Computed values

Formula & System & Theory & Remark & Stretching force constant between Y and Ge (the 3 nearest Ge among the neighbors of Y and of its starting site) [eV/Å²] & Stretching force constant between Y and Ge (the 4th nearest Ge among the neighbors of Y and of its starting site) [eV/Å²] \\
\hline
Ge & Y_Ge center, q = -1, with off-site relaxation of the yttrium atom & DFT (r2SCAN) & rough, as an atom is too loosely held to be harmonic & 5.2 & 4.1 \\